Simulation summary

L12 TiIr$_3$ (ε$_{biax}$ = +2% in the (001) plane) was studied in SevenNet-0 (machine-learned potential), where its energy relative to the unstrained cell equals 7.664 meV/atom and its mean in-plane stress, positive in tension equals 4.040 GPa.
SnHg$_4$Se$_4$Te (I$\bar{4}$m2) was studied in PBEsol (remark: without LO-TO splitting), where its highest zone-center phonon frequency equals 163 cm-1.